Computed values

Formula	Space group	Functional	Hole mass (harmonic mean over directions) [m_e]
Zn7SeTe6	R3m	r²SCAN	0.254